Computed values

Task: estimate the PBE0-D3(BJ) result for gaseous Ru(Me-amd)2 (Me-amd: N,N'-dimethylacetamidinato).
Answer: dipole moment 0.01 D, E_HOMO -4.71 eV, calculated HOMO/LUMO gap, ΔEH-L 3.70 eV, E_ZPE 688.0 kJ/mol, S°(298 K) 580 J/(mol K) and calculated harmonic wavenumber of the strongest IR absorption band 1578 cm⁻¹

Task: estimate the LDA + Kubo-Greenwood on PBEsol geometries result for randomly distributed Si_Mo substitutional defects in Mo (Im3̄m) (12.0 defects per 100 lattice sites, static lattice, directionally averaged) (remark: not checked against measurements).
Answer: ρ0 86.1 uOhm cm and specific residual resistivity of the defects ρ0/c 7.2 μΩ cm per % of sites

Q: What does transition-state theory with Eckart tunneling on PW6B95-D3(BJ)//ωB97X-D3(BJ) give for the gas-phase reaction Al(CH3CH(CH3)O)(CH3)2 + cyclo[OSiH2OSiH2OSiH2] → Al(OSiH2OSiH2OSiH2CH3)(CH3CH(CH3)O)(CH3) (second reactant: a molecular model of a siloxane ring of three Si; surface modeled: silica) (remark: not checked against measurements)?
A: The log10 of the bimolecular rate constant in cm³/(molecule·s) at 100 °C (high-pressure limit) is -20.3, the log10 of the bimolecular rate constant in cm³/(molecule·s) at 200 °C (high-pressure limit) is -19.5, the log10 of the bimolecular rate constant in cm³/(molecule·s) at 300 °C (high-pressure limit) is -19.0 and the log10 of the bimolecular rate constant in cm³/(molecule·s) at 400 °C (high-pressure limit) is -18.6.

Task: estimate the ωB97M-V//PBE0-D3(BJ) result for the gas-phase reaction Ca(OiPr)2 → Ca(OH)(OiPr) + propene (remark: not checked against measurements).
Answer: molar enthalpy of reaction, Δ_rH_m, at 298 K 59.6 kJ/mol, ΔG_rxn at 298 K and 1 bar 9 kJ/mol, ΔG_rxn at 500 K and 1 bar -27 kJ/mol and ΔG_rxn at 700 K and 1 bar -64 kJ/mol

Task: estimate the optB88-vdW//rev-vdW-DF2 result for Nb(CH₂)(CH₃)₂Cl₂* dissociation to Nb(CH₃)₂Cl₂* + CH₂* on NbSi₂(101̄2)-Si (remark: this method puts whole depositions too far uphill; a bond is so stretched that an adsorbate may be little more than its pieces; the surface itself rearranges).
Answer: reaction energy at infinite separation of the adsorbed species -0.71 eV

Q: What does HSE06-D3(BJ) give for the band of the antisymmetric N-H stretch of weakly hydrogen-bonded NH2 bonded to Si (2 modes per cell) at the reacting site before the step N-H* + SiMe3Cl → N-SiMe2Cl* + CH4 on β-Si3N4(0001) with 6.0 NH2 and 6.0 NH per nm² (1.5 nm² cell) (remark: not checked against measurements)?
A: The IR band intensity per simulation cell (electric field along the surface normal) is 10 km/mol.

Q: What does ωB97X-D3(BJ) give for gaseous ZrCp(OH)3 (name: (cyclopentadienyl)trihydroxozirconium)?
A: The E_ZPE is 3.319 eV.

Q: What does r2SCAN+rVV10 give for the reaction SiH4(g) + Cl* → H* + SiH3Cl(g) (exchange with a surface group; the two bonds swap partners) at a surface Si atom on Cl-covered Si(001)-2×1, with one P atom just under the site (2.36 nm² cell) (remark: not checked against measurements)?
A: The activation energy from the adsorbed state is 1.54 eV, the ETS relative to separated reactants is 1.41 eV and the reverse activation energy from the adsorbed products is 1.21 eV.

Task: estimate the optB88-vdW//rev-vdW-DF2 result for IrCl* dissociation to Ir* and Cl* on the Ir(111) surface (remark: this method puts whole depositions too far uphill).
Answer: reaction energy at infinite separation of the adsorbed species 0.91 eV

Task: estimate the r2SCAN+rVV10 result for an As dangling bond (backed by one Al, one Ga and one In) near the interface of Al2O3 on As-terminated In0.5Ga0.5As(001) (1.1 Å into the In0.5Ga0.5As from interface 1, the upper As-terminated (001) face of In0.5Ga0.5As against Al2O3, total charge 0, reaction: As• + H2 → As-H + H) (remark: one path at one site in one model; the released atom ends up bonded, not free; not checked against measurements).
Answer: ΔE‡ (forward) 0.68 eV, reverse energy barrier 0.99 eV and ΔE_rxn -0.31 eV

Task: estimate the r2SCAN+rVV10 with HSE06 band edges result for Rh on W's site in 2H-WS2 (P63/mmc) (in the growth that favours it most, with chemical potentials relative to the elements of -1.17 eV for Rh and -2.15 eV for W) (remark: a lower state may be missing; not checked against measurements).
Answer: formation energy in the -2 charge state with the Fermi level at the valence band maximum 5.11 eV

Q: What does r2SCAN with HSE06 band edges give for interstitial Co in ScAl7N8 (Cm) (an ordered alloy) (remark: a lower state may be missing)?
A: The zero-phonon line for electron capture in charge state +2 is 3.20 eV, the structural relaxation energy after a defect of charge +2 captures an electron is 0.66 eV, the average phonon energy for electron capture in charge state +2 is 81 meV, the lower bound on the Huang–Rhys factor S for electron capture in charge state +2 is 8.1, the classical ΔEb for nonradiative electron capture at charge +2 is 2.46 eV and the PL FWHM (300 K, electron capture, initial charge +2) is 0.57 eV.

Q: What does ωB97M-V/C-PCM//B3LYP-D4 give for the aqueous cleavage of the Si-O bond of Si(C3H7)(OH)2-OSiH3 (a cluster model of a low-k film or a silane's monolayer) by F⁻ (3 extra explicit H2O, [etchant] = 1 M, associative pathway) (remark: this method missed its lab check)?
A: The effective activation Gibbs energy at 25 °C (maximum rise above the lowest preceding minimum, reactants included) is 62.8 kJ/mol and the log10 k (Eyring, per bond, k in s⁻¹, 25 °C, 1 M etchant) is 1.8.

Task: estimate the transition-state theory with Eckart tunneling on PW6B95-D3(BJ)//ωB97X-D3(BJ) result for the gas-phase oxidative addition Rh(hfac)(CO)2 + SiH4 → RhH(SiH3)(hfac)(CO)2 (hfac: hexafluoroacetylacetonate) (remark: the same calculation in ωB97M-V missed its lab check on rates; may be far slower at low pressure).
Answer: log10 of the bimolecular rate constant in cm³/(molecule·s) at 100 °C (high-pressure limit) -20.8, log10 of the bimolecular rate constant in cm³/(molecule·s) at 200 °C (high-pressure limit) -19.1, log10 of the bimolecular rate constant in cm³/(molecule·s) at 300 °C (high-pressure limit) -18.0 and log10 of the bimolecular rate constant in cm³/(molecule·s) at 400 °C (high-pressure limit) -17.2

Task: estimate the r2SCAN on r2SCAN+rVV10 geometries result for a Mo atom (bonded to 6 F, and to O of the surface) of intact adsorbed MoF6 on OH-terminated amorphous Al₂O₃ (7.2 OH nm⁻²) (surface coverage 0.90 nm⁻²) (remark: one small patch, and a learned potential made the glass; the surface is metastable, as it has a lower form; includes a rearrangement of the slab; at best metastable, as a reacted form is lower; a bond of the surface opens).
Answer: Bader effective charge of molybdenum in the ground state 3.09 e

Q: What does transition-state theory on rev-vdW-DF2//r2SCAN+rVV10 give for (diisopropylamino)silane adsorbed on a full inhibitor layer of butanethiol (bound by BuSH → C4H9S* + ½ H2; 5.7 per nm²) on clean Ru(0001) (supercell area 1.57 nm², p_gas = 10 Pa) (remark: not checked against measurements; with estimated vibrations)?
A: The log10 θeq of the intact molecule at 250 °C, neglecting reactions is -11.3.

Q: What does LDA give for perovskite-phase SrHfO₃ with Nb occupying 1 of the Hf sites and N occupying 1 of the O sites in 8 formula units (0 K clamped monodomain response, lowest-energy atomic arrangement found, zero-stress geometry in P1, axes apc ≤ bpc ≤ cpc) (remark: the same calculation in r2SCAN+rVV10 missed its lab check; the cell is polar, so this may be a frozen ferroelectric's response)?
A: The lowest principal value of the static dielectric constant κ is 27.9, the middle eigenvalue of ε_static is 31.8 and the max. principal static k-value is 34.2.

Q: What does scalar-relativistic ωB97M-V give for an isolated pair of neutral Zr and Ba atoms (lowest electronic state found, classical scattering by the repulsive part of the potential, by centre-of-mass energy) (remark: not checked against measurements)?
A: The momentum-transfer cross section at 100 eV is 5.79 Å², the momentum-transfer cross section at 300 eV is 3.62 Å², the momentum-transfer cross section at 1000 eV is 1.94 Å² and the momentum-transfer cross section at 3000 eV is 1.04 Å².

Q: What does HSE06 (relaxed in HSE06) + transition-state theory with r2SCAN prefactors give for V_O in a-In-Ga-Zn-O (In:Ga:Zn = 2:1:2) (161-atom cell, configuration 3) (remark: a learned potential made the glass; not checked against measurements)?
A: The diffusion activation energy of the defect (charge state +2, 100–400 °C) is 1.31 eV and the log10 of the Arrhenius prefactor of the diffusivity in cm²/s for charge +2 between 100 and 400 °C is -1.9.

Task: estimate the HSE06 result for a Ta dopant on a Sr site (TaSr) in cubic perovskite SrTiO₃ (remark: a further charge may be stable).
Answer: highest stable charge state 3 e and lowest stable net charge 0.00 e

Q: What does one-shot HSE06 on r2SCAN+rVV10 orbitals and geometries give for a free-standing (110) film of 8 cation layers cut from monoclinic (P21/c) ZrO2 (with 3 × (O added as a peroxide) on each face per 39 Å² cell) (remark: not checked against measurements; the k-mesh can miss a band edge)?
A: The mean IE of the two faces is 7.76 eV, the EA (average of both surfaces) is 3.10 eV and the calculated band gap (counting any surface states) is 4.66 eV.

Q: What does harmonic transition-state theory on optB88-vdW//rev-vdW-DF2 give for CH₃CH(C)NCHCNCCH* dissociation into CH₃CH(C)NCHCNC* and CH* on Ni(111) (remark: the same calculation in rev-vdW-DF2 missed its lab check on barriers; the saddle has no imaginary mode on a rigid slab; the surface itself rearranges)?
A: The decadic logarithm of the forward rate coefficient in s⁻¹ at 200 °C is 3.7, the decadic logarithm of the forward rate coefficient in s⁻¹ at 300 °C is 5.2, the decadic logarithm of the forward rate coefficient in s⁻¹ at 400 °C is 6.3 and the log₁₀(k_−1/s⁻¹), reverse step, per site with θ = 1 for each reacting adsorbate, T = 300 °C is 3.3.

Task: estimate the r2SCAN result for the F_O defect in a-In-Zn-O (In/Zn = 5/1) (at an O site with original In–O bond lengths of 2.06, 2.13 and 2.24 Å) (remark: a learned potential made the glass; not checked against measurements; one site in one model; in a larger cell the conduction band may take its electrons).
Answer: (+/-) level's depth below the conduction band minimum -1.75 eV

Q: What does r2SCAN-D4//ωB97X-D3(BJ) give for gas-phase SiH₂Cl₂ activation by Rh(CH₂CHCH₂)(CO)₂ through oxidative addition to yield RhH(CH₂CHCH₂)(SiHCl₂)(CO)₂ (remark: the same calculation in ωB97M-V missed its lab check on transition metals' reaction enthalpies; a species has a lower, rearranged form)?
A: The H(products) − H(reactants) at 298 K is -42.2 kJ/mol.